Simulation summary

Formula  Space group  Case  Method  Remark  Result
hexagonal BaPdO3  P6_3mc  +2.4% axial strain in the [11-20] direction  PBEsol  -  E(ε) − E(0) 2.530 meV atom⁻¹; uniaxial tensile stress (negative in compression) 2.226 GPa
cubic antiperovskite Mg3NSb  -  -0.8% biaxial strain parallel to (001)  vdW-DF-cx  -  E(ε) − E(0) 1.294 meV atom⁻¹; avg. in-plane stress (+ = tension) -1.480 GPa
In2Ga2As3Sb  P3m1  +1.6% uniaxial strain along [1-100], other dimensions held  PET-OMAD-S (machine-learned potential)  -  E(ε) − E(0) 1.641 meV atom⁻¹; uniaxial tensile stress (negative in compression) 1.215 GPa
hexagonal InBiO2  P6_3/mmc  -2.4% biaxial strain parallel to (11-20)  PBEsol  doubtful  E(ε) − E(0) 12.34 meV atom⁻¹